DFT results

compound & symmetry & system & method & remark & result \\
\hline
4H-SiC & P63mc & Al on Si's site next to O on C's site, in its lowest form at each charge & HSE06 hybrid DFT & not checked against measurements & formation energy change ΔE_form at the VBM for defect charge +1 and a -1.5% hydrostatic change in cell volume 23 meV; formation energy change ΔE_form at the VBM for defect charge +1 and a +1.5% hydrostatic change in cell volume -24 meV; strain-induced shift in formation energy under -2% in-plane biaxial strain on (001), q = +1, EF = E_VBM 138 meV; strain-induced shift in formation energy under +2% in-plane biaxial strain on (001), q = +1, EF = E_VBM -11 meV; E_form(ε = -1%) − E_form(ε = 0), uniaxial σ ∥ [100], q = +1, EF = EV, lowest-energy orientation 79 meV; E_form(ε = +1%) − E_form(ε = 0), uniaxial σ ∥ [100], q = +1, EF = EV, lowest-energy orientation 17 meV \\
zinc-blende ZnS & - & Ni on the Zn site (NiZn), global-minimum configuration found for each charge state & HSE06 hybrid DFT & not checked against measurements & formation energy change ΔE_form at the VBM for defect charge -1 and a -1.5% hydrostatic change in cell volume -32 meV; formation energy change ΔE_form at the VBM for defect charge -1 and a +1.5% hydrostatic change in cell volume 29 meV; formation energy relative to the unstrained crystal at -2% biaxial strain in the (001) plane, most stable orientation, defect charge -1, Fermi energy at the valence band edge -103 meV; formation energy relative to the unstrained crystal at +2% biaxial strain in the (001) plane, most stable orientation, defect charge -1, Fermi energy at the valence band edge -98 meV; E_form(ε = -1%) − E_form(ε = 0), uniaxial σ ∥ [110], q = -1, EF = EV, lowest-energy orientation -58 meV; E_form(ε = +1%) − E_form(ε = 0), uniaxial σ ∥ [110], q = -1, EF = EV, lowest-energy orientation -23 meV \\
wurtzite AlN & P63mc & Hf on Al's site next to Si on Al's site, in its lowest form at each charge & HSE06 hybrid DFT & not checked against measurements & formation energy change ΔE_form at the VBM for defect charge +1 and a -1.5% hydrostatic change in cell volume 109 meV; formation energy change ΔE_form at the VBM for defect charge +1 and a +1.5% hydrostatic change in cell volume -104 meV; strain-induced shift in formation energy under -2% in-plane biaxial strain on (001), q = +1, EF = E_VBM 179 meV; strain-induced shift in formation energy under +2% in-plane biaxial strain on (001), q = +1, EF = E_VBM -190 meV; E_form(ε = -1%) − E_form(ε = 0), uniaxial σ ∥ [100], q = +1, EF = EV, lowest-energy orientation 3 meV; E_form(ε = +1%) − E_form(ε = 0), uniaxial σ ∥ [100], q = +1, EF = EV, lowest-energy orientation -69 meV \\
α-Al2O3 & - & defect pair of Zn on the Al site and Hf on the Al site (ZnAl–HfAl), global-minimum configuration found for each charge state & HSE06 hybrid DFT & the supercell may bias an open shell's anisotropy; not checked against measurements & formation energy change ΔE_form at the VBM for defect charge +1 and a -1.5% hydrostatic change in cell volume 365 meV; formation energy change ΔE_form at the VBM for defect charge +1 and a +1.5% hydrostatic change in cell volume -357 meV; strain-induced shift in formation energy under -2% in-plane biaxial strain on (001), q = +1, EF = E_VBM 881 meV; strain-induced shift in formation energy under +2% in-plane biaxial strain on (001), q = +1, EF = E_VBM -638 meV; E_form(ε = -1%) − E_form(ε = 0), uniaxial σ ∥ [100], q = +1, EF = EV, lowest-energy orientation 122 meV; E_form(ε = +1%) − E_form(ε = 0), uniaxial σ ∥ [100], q = +1, EF = EV, lowest-energy orientation -139 meV \\
monoclinic HfO2 & - & defect pair of W on the Hf site and C on the O site (WHf–CO), global-minimum configuration found for each charge state & HSE06 hybrid DFT & the supercell may bias an open shell's anisotropy; not checked against measurements & formation energy change ΔE_form at the VBM for defect charge -2 and a -1.5% hydrostatic change in cell volume 118 meV; formation energy change ΔE_form at the VBM for defect charge -2 and a +1.5% hydrostatic change in cell volume -72 meV; strain-induced shift in formation energy under -2% in-plane biaxial strain on (001), q = -2, EF = E_VBM 256 meV; strain-induced shift in formation energy under +2% in-plane biaxial strain on (001), q = -2, EF = E_VBM -188 meV; formation energy change ΔE_form at the VBM for defect charge -2 (uniaxial stress ∥ [100], -1% strain) 114 meV; formation energy change ΔE_form at the VBM for defect charge -2 (uniaxial stress ∥ [100], +1% strain) -107 meV \\
diamond cubic Si & - & defect pair of an interstitial O atom and Pt on a lattice site (O_i–Pt_Si), global-minimum configuration found for each charge state & HSE06 hybrid DFT & - & formation energy change ΔE_form at the VBM for defect charge -1 and a -1.5% hydrostatic change in cell volume 94 meV; formation energy change ΔE_form at the VBM for defect charge -1 and a +1.5% hydrostatic change in cell volume -92 meV; formation energy relative to the unstrained crystal at +2% biaxial strain in the (001) plane, most stable orientation, defect charge -1, Fermi energy at the valence band edge -470 meV; E_form(ε = -1%) − E_form(ε = 0), uniaxial σ ∥ [110], q = -1, EF = EV, lowest-energy orientation -99 meV; E_form(ε = +1%) − E_form(ε = 0), uniaxial σ ∥ [110], q = -1, EF = EV, lowest-energy orientation -195 meV \\
Cu2O & Pn-3m & Cl on O's site next to Zn on Cu's site, in its lowest form at each charge & HSE06 hybrid DFT & the supercell may bias an open shell's anisotropy; not checked against measurements & formation energy change ΔE_form at the VBM for defect charge +1 and a -1.5% hydrostatic change in cell volume 227 meV; formation energy change ΔE_form at the VBM for defect charge +1 and a +1.5% hydrostatic change in cell volume -230 meV; formation energy relative to the unstrained crystal at -2% biaxial strain in the (001) plane, most stable orientation, defect charge +1, Fermi energy at the valence band edge 43 meV; formation energy relative to the unstrained crystal at +2% biaxial strain in the (001) plane, most stable orientation, defect charge +1, Fermi energy at the valence band edge -51 meV; E_form(ε = -1%) − E_form(ε = 0), uniaxial σ ∥ [110], q = +1, EF = EV, lowest-energy orientation 14 meV; E_form(ε = +1%) − E_form(ε = 0), uniaxial σ ∥ [110], q = +1, EF = EV, lowest-energy orientation -11 meV \\
rhombohedral LaAlO3 & R-3c & Ca on La's site, in its lowest form at each charge & HSE06 hybrid DFT & rough, as the host's stress is far from linear; the supercell may bias an open shell's anisotropy; not checked against measurements & formation energy change ΔE_form at the VBM for defect charge +1 and a -1.5% hydrostatic change in cell volume -27 meV; formation energy change ΔE_form at the VBM for defect charge +1 and a +1.5% hydrostatic change in cell volume 21 meV; strain-induced shift in formation energy under +2% in-plane biaxial strain on (001), q = +1, EF = E_VBM -19 meV; E_form(ε = -1%) − E_form(ε = 0), uniaxial σ ∥ [100], q = +1, EF = EV, lowest-energy orientation 81 meV \\
zinc-blende InP & F-43m & Fe on In's site, in its lowest form at each charge & HSE06 hybrid DFT & - & formation energy relative to the unstrained crystal at -1.5% hydrostatic volume strain, defect charge 0 -80 meV; formation energy relative to the unstrained crystal at +1.5% hydrostatic volume strain, defect charge 0 76 meV; ΔE_form (-2% biaxial strain, (001) plane, q = 0) -106 meV; ΔE_form (+2% biaxial strain, (001) plane, q = 0) 89 meV; formation energy relative to the unstrained crystal at -1% strain under [110] uniaxial stress, defect charge 0 -25 meV; formation energy relative to the unstrained crystal at +1% strain under [110] uniaxial stress, defect charge 0 23 meV \\
ZrHfO4 & Pc & defect pair of Mg on the Hf site and La on the Hf site (MgHf–LaHf), chemically ordered alloy, most stable configuration at every charge state & HSE06 hybrid DFT & not checked against measurements & formation energy change ΔE_form at the VBM for defect charge -1 and a -1.5% hydrostatic change in cell volume 251 meV; formation energy change ΔE_form at the VBM for defect charge -1 and a +1.5% hydrostatic change in cell volume -254 meV; strain-induced shift in formation energy under -2% in-plane biaxial strain on (001), q = -1, EF = E_VBM 239 meV; strain-induced shift in formation energy under +2% in-plane biaxial strain on (001), q = -1, EF = E_VBM -322 meV; formation energy change ΔE_form at the VBM for defect charge -1 (uniaxial stress ∥ [100], -1% strain) -46 meV; formation energy change ΔE_form at the VBM for defect charge -1 (uniaxial stress ∥ [100], +1% strain) 40 meV \\
C & Fd-3m & defect pair of an interstitial H atom and Sn on a lattice site (H_i–Sn_C), global-minimum configuration found for each charge state & HSE06 hybrid DFT & the pair may not be bound & formation energy relative to the unstrained crystal at -1.5% hydrostatic volume strain, defect charge 0 940 meV; formation energy relative to the unstrained crystal at +1.5% hydrostatic volume strain, defect charge 0 -919 meV; formation energy relative to the unstrained crystal at -2% biaxial strain in the (001) plane, most stable orientation, defect charge 0 1908 meV; formation energy relative to the unstrained crystal at +2% biaxial strain in the (001) plane, most stable orientation, defect charge 0 -2293 meV; formation energy at -1% strain under [110] uniaxial stress relative to the unstrained crystal, charge state 0, energetically most favourable orientation 461 meV; formation energy at +1% strain under [110] uniaxial stress relative to the unstrained crystal, charge state 0, energetically most favourable orientation -684 meV \\